Computed values

Ba3MoO6 in C2/m, (010) surface, 12.1 Å film; PET-OMat-S (machine-learned potential) (remark: doubtful: the cells may differ in a second way, such as a distortion that only some of them made, so their differences needn't come from the stated change); surface energy: 0.56 J/m2